First-principles data

With MACE-MPA-0 (machine-learned potential), we obtain for a neutral Rh-on-Ge antisite (9-fold site) in BaRh6Ge4 [P-6m2] (33-atom cell, from the pure elements) a formation energy of 3.03 eV.
With DFT (PBEsol), we obtain for ordered PdIn0.5Ga0.5 [P6_3/mmc] a bulk modulus of 135 GPa.
Calculations on a neutral vacant Ge site (Va_Ge) (4-fold site) in germanium monosulfide [Amm2] (supercell size: 24 atoms) with r2SCAN+rVV10 yield a mean outward shift of the defect site's first shell of neighbours of 0.132 Å and a largest shift of a host atom of 0.337 Å.
Calculations on AuBa2N(11-20) [R-3m] (film thickness 6.0 Å) with hybrid DFT (HSE06) yield a mean distance to the nearest neighbour of 2.746 Å, a distance between the film's outermost nuclei of 4.898 Å and a shortest distance between two atoms of 2.386 Å.
With DFT (r2SCAN), we obtain for Ga3As2Sb(10-10) [P31m] (film thickness 6.2 Å) an electron affinity of 4.49 eV.
With hybrid DFT (HSE06), we obtain for a neutral N vacancy (site 1 of 3) in Sr2CaWN4 [Pmn21] (32-atom cell) a mean outward shift of the defect site's first shell of neighbours of 0.269 Å and a largest shift of a host atom of 0.274 Å.
With DFT (r2SCAN), we obtain for a neutral Co-on-Cu antisite (Co_Cu) (next to 4 Co and 8 Cu) in Cu6AgCo [P4/mmm] (32-atom cell, μ_i = μ_i(pure element)) a formation energy of 0.34 eV.
With DFT (PBEsol), we obtain for a neutral vacant Pt site (Va_Pt) in AgAuPt2Sc4 [R-3m] (supercell size: 32 atoms) a density of states within about 0.4 eV of the Fermi level of 0.796 states/eV per atom.
With DFT-LDA, we obtain for neutral Li in an interstitial position (Li_i) in PtZrSe4 [C2/m] (36-atom cell, μ_i = μ_i(pure element)) (remark: doubtful: it includes the strain energy of another functional's geometry) a formation energy of -1.70 eV.
Calculations on InZnBa [C2/m] with DFT (PBEsol) yield a volume of 27.6 Å³ per atom.
Calculations on a neutral Al-on-Ru antisite in Ru2CoPtAl4 [Cmmm] (32-atom cell) with DFT (r2SCAN) yield a largest shift of a host atom of 0.140 Å.
Calculations on HfNbMn2 [Fm-3m] with DFT (PBEsol) yield a formation energy of -0.16 eV per atom.
With DFT (r2SCAN), we obtain for a neutral vacant Y site (Va_Y) (20-fold site) in Al2AgY [C2/m] (36-atom cell, μ_i = μ_i(pure element)) a formation energy of 3.23 eV.
Calculations on a neutral Ag vacancy (site 2 of 2) in Pd3Ni3Ag2Sn4 [P2/m] (24-atom cell) with HISS yield a density of states within about 0.4 eV of the Fermi level of 0.251 states/eV per atom.
With DFT (r2SCAN), we obtain for a neutral Sc-on-Ti antisite (Sc_Ti) in Ti2ScBa3O9 [P-3m1] (supercell size: 30 atoms) (remark: doubtful) a net spin moment of the cell of 2.994 μB.
Calculations on Sc2SbTe(11-20) [P6_3/mmc] (film thickness 6.1 Å) with hybrid DFT (HSE06) (remark: doubtful: it includes the strain energy of another functional's geometry) yield a surface energy of 0.95 J/m².
With DFT (PBEsol), we obtain for Sc2YTe4(001) [C2/m] (film thickness 19.2 Å) a density of states within about 0.2 eV of the Fermi level of 0.545 states/eV per atom.
Calculations on LaSeO3F [P21/m] with DFT (r2SCAN) yield a theoretical band gap of 4.63 eV.
Calculations on a 2D sheet of sodium zirconium chloride [R-3] (3-layer) with HSEsol (remark: doubtful) yield a mean electron effective mass of 2.36 electron masses.
Calculations on Hf2Zr7 [P-62m] with DFT (PBEsol) yield a theoretical band gap of 0.00 eV.
Calculations on NiHfGe(010) [Pnma] (film thickness 5.7 Å) with PET-OMat-S (machine-learned potential) yield a surface energy of 1.96 J/m².
Calculations on a neutral Cl-on-P antisite in Ba2TlPCl2 [P-6m2] (24-atom cell) with HSE06@PBE yield a theoretical widest gap near the Fermi level of 0.817 eV and a theoretical gap between filled and empty levels of 0.525 eV.
With HSE12s, we obtain for CoRuVSi3 [R3m] a density of states within about 0.4 eV of the Fermi level of 0.347 states/eV per atom.
With OFR2, we obtain for Ta substituting for Hf in Hf2Si [I4/mcm] (1 in 16) a density of states within about 0.4 eV of the Fermi level of 0.426 states/eV per atom.
With r2SCAN+rVV10, we obtain for CrMo2VN4(11-20) [P3m1] (film thickness 6.9 Å) a density of states within about 0.2 eV of the Fermi level of 0.592 states/eV per atom.
Calculations on Cl substituting for S (next to 3 W) in a sheet of TaW2SnS8 (1 in 32) with DFT (PBEsol) yield a density of states within about 0.4 eV of the Fermi level of 0.287 states/eV per atom.
With DFT (r2SCAN), we obtain for a 2D sheet of VHfS2Te2 a density of states within about 0.4 eV of the Fermi level of 0.419 states/eV per atom, a spin polarisation near the Fermi level of 70.47 % and a largest spin moment on one atom of 1.539 μB.
Calculations on a sheet of HfTiSnS6 with SG4 (remark: doubtful) yield an ionization potential of 6.25 eV.
Calculations on HfNiAs2 [Pnma] with DFT-LDA (remark: doubtful: it includes the strain energy of another functional's geometry) yield a formation energy of -0.71 eV per atom.
With DFT (PBEsol), we obtain for Nb substituting for Sc in ScZr3Ru4 [R-3m] (1 in 4) a density of states within about 0.4 eV of the Fermi level of 0.321 states/eV per atom.
With DFT (r2SCAN), we obtain for a neutral vacant Ag site (Va_Ag) (site 4 of 4) in SnGa2Ag9 [P4/mmm] (24-atom cell, μ_i = μ_i(pure element)) (remark: doubtful) a formation energy of 0.43 eV.
Calculations on a Pb substitutional on Bi (Pb_Bi) in BiAu7Ba2 [P-4m2] (1 in every 4 substituted) with DFT (r2SCAN) yield a lattice constant a of 4.551 Å, a lattice constant c of 12.21 Å, a mean distance from the doped site to its 8 nearest neighbours of 3.046 Å and a change in volume per atom of 0.040 %.